transition-state theory on rev-vdW-DF2//r2SCAN+rVV10 predicts that the etch step (*N)2(*NH)Si(OH) + H2O(g) → (*N)(*NH)Si(OH)2 + *NH (H2O breaking the Si-N back bond (to *N), with a neighbouring group of the surface as the proton's relay) on OH/NH-terminated β-Si<sub>3</sub>N<sub>4</sub>(0001) (6.0 OH/nm², 6.0 NH/nm²) (simulation cell of 1.50 nm²) (remark: r2SCAN+rVV10 missed its lab check on barriers; the saddle may be that of another motion; the surface is metastable, as it has a lower form) has a log10 of the rate of crossing the barrier in s⁻¹ (from the gas at 1 Torr, per free site, 25 °C) of -22.1, a log10 of the rate of crossing the barrier in s⁻¹ (from the gas at 1 Torr, per free site, 250 °C) of -12.0, a log10 of the rate of crossing the barrier in s⁻¹ (from the gas at 1 Torr, per free site, 600 °C) of -6.4, a log10 of the rate constant of crossing the barrier in s⁻¹ (from the adsorbed state, 25 °C) of -20.0, a log10 of the rate constant of crossing the barrier in s⁻¹ (from the adsorbed state, 250 °C) of -6.3 and a log10 of the rate constant of crossing the barrier in s⁻¹ (from the adsorbed state, 600 °C) of 1.0.
ωB97M-V//r2SCAN+rVV10 predicts that the reaction Al(CO)* + 3 F* → Al vacancy + AlF3(CO)(g) at a top Al atom (originally bonded to 6 F) on α-AlF<sub>3</sub>(01-12), six-coordinated site (surface area of 1.92 nm² per cell) (remark: not checked against measurements; a state may be metastable) has a desorption energy of the etch product of 5.18 eV.